Calculated properties

- Cd<sub>2</sub>Be<sub>2</sub>SSe<sub>3</sub> (P3m1): DFT (LDA) computed minimum direct band gap 0.906 eV
- RbKZn2P2 (P-3m1): PET-OMat-S (machine-learned potential) VRH shear modulus G 24.24 GPa, Hill Young's modulus E<sub>H</sub> 59.38 GPa, stiffness matrix element C11 106.4 GPa, stiffness matrix element C12 31.33 GPa, stiffness matrix element C13 9.44 GPa, stiffness matrix element C33 45.95 GPa
- La<sub>2</sub>InS<sub>4</sub>Cl (C2/m): DFT-PBEsol (remark: doubtful) static dielectric constant 20.9
- H<sub>4</sub>GeNCl<sub>3</sub> (R3), at 2 GPa: MACE-MPA-0+D3(BJ) (machine-learned potential) (remark: without LO-TO splitting) highest Γ-point phonon frequency 3307 cm^-1
- Zn<sub>4</sub>SeS<sub>2</sub>Te (I-4), +2% biaxial strain in the (100) plane: PET-MAD-S 1.6 (machine-learned potential) strain energy per atom 4.642 meV atom⁻¹, avg. in-plane stress (+ = tension) 1.575 GPa
- TiPtAu<sub>2</sub> (Cmcm): DFT-r2SCAN computed band gap E<sub>g</sub> 0.00 eV
- Rb<sub>2</sub>HfBr<sub>6</sub> (Fm-3m): mBEEF (remark: doubtful) CBM effective mass 1.80 m_0
- KAgH2F4 (I422): DFT-PBEsol computed minimum direct band gap 2.866 eV